KNaPH [P3m1], (11-20) face, 12.4 Å thin film
functional: HSE06
CBM depth below vacuum: 1.46 eV

Sr3SSe2 [Immm], (010) face, 9.2 Å thin film
functional: WC
CBM depth below vacuum: 1.70 eV

CsIrS2 [P63/mmc], (11-20) face, 9.4 Å thin film
functional: r2SCAN
CBM depth below vacuum: 2.26 eV

AgPS [Pnma], (100) surface, 11.8 Å film
functional: MS-B86bl
CBM depth below vacuum: 4.14 eV

ordered LiBa0.5Sr0.5Sb [P-3m1], (11-20) face, 9.7 Å thin film
functional: PBEsol
CBM depth below vacuum: 2.35 eV

Cs3Au2Br [P4/mmm], (110) face, 8.9 Å thin film
functional: r2SCAN+D3(BJ)
CBM depth below vacuum: 1.83 eV

CoCl3 (cobalt(III) chloride), neutral Co monovacancy in a sheet, supercell of 32 atoms
functional: r2SCAN
CBM depth below vacuum: 7.15 eV

Cs2HOCl [P21/m], (010) face, 9.3 Å thin film
functional: revTPSS
CBM depth below vacuum: 1.08 eV